First-principles data

revPBE run on MoHfSe5 (I4mm, no. 107), at 1 GPa finished: electronic DOS in a window of about ±0.2 eV centered on the Fermi energy = 0.612 states/eV per atom